[BEEF-vdW] ZrTi2Al5 in I4/mmm, tetragonal, Ge_Al (next to 8 Al and 4 Zr), 1 in 25 (remark: doubtful: it includes the strain energy of another functional's geometry): substitutional energy = 0.21 eV
[OFR2] CaYPd5Ge2 in P4/mmm, tetragonal, Al_Ge, 1 in 8 (remark: doubtful: it includes the strain energy of another functional's geometry): substitutional energy = -0.15 eV
[SevenNet-0 (machine-learned potential)] TiRuSi in Pnma, orthorhombic, Ge_Si, 1 in 8: substitutional energy = 0.60 eV
[DFT-PBEsol] Y3Pd4Ga4 in C2/m, monoclinic, Sn_Ga, 1 in 12: substitutional energy = 0.18 eV
[AM05] Cd2HgSeTe2 in Cmc21, Bi substituting for Se, 1 in 6 (remark: doubtful: it includes the strain energy of another functional's geometry): substitutional energy = 1.96 eV
[DFT-PBEsol] BaCuZnAl in R3m, rhombohedral, Si_Al, 1 in 8: substitutional energy = -0.11 eV
[SevenNet-l3i5 (machine-learned potential)] SrRu2GeP in I4mm, tetragonal, Fe_Ru, 1 in 10: substitutional energy = 0.53 eV
[hybrid DFT (HSE06)] triclinic CuWO4, Ru_Cu, 1 in 4 (remark: not the ground state; doubtful: the cell isn't fully relaxed): substitutional energy = 0.79 eV
[hybrid DFT (HSE06)] wolframite-type NiWO4, Bi_Ni, 1 in 4 (remark: not the ground state): substitutional energy = 3.23 eV
[DFT (r2SCAN)] Sc2Ru3Co in R-3m, Fe substituting for Co, 1 in 4: substitutional energy = 0.04 eV
[DFT-PBEsol] ScNi2P2 in P-3m1, trigonal, Nb_Sc, 1 in 6: substitutional energy = 0.99 eV
[rev-vdW-DF2] Zr2BiAs in P63/mmc, hexagonal, In_Bi, 1 in 8 (remark: doubtful: it includes the strain energy of another functional's geometry): substitutional energy = 1.03 eV
[hybrid DFT (HSE06)] H4MnAs3NS6 in R3, P substituting for N, 1 in 4 (remark: doubtful: it includes the strain energy of another functional's geometry): substitutional energy = 2.42 eV
[hybrid DFT (HSE06)] Cs2ThI6 in P-3m1, Cl substituting for I, 1 in 18: substitutional energy = -0.97 eV
[DFT-PBEsol] AlSb, Fe_Al, 1 in 27 (remark: doubtful): substitutional energy = 2.12 eV
[DFT (r2SCAN)] Ti2HfCN2 in P-3m1, trigonal, S_N (site 3 of 3), 1 in 16 (remark: doubtful): substitutional energy = 3.20 eV